Simulation summary

cubic PdTl2F6 (space group Fm-3m), [110] axis strained uniaxially by -0.75% by PBEsol -> static εr 15.8
monoclinic Cs4Si2As3P (space group Cm) by PBEsol -> static εr 10.7
tetragonal B2PAs (space group I-42d), [110] axis strained uniaxially by -4.5% by PBEsol (remark: doubtful) -> static εr 9.9
trigonal NaHgBiF6 (space group P3) by r2SCAN -> static εr 24.5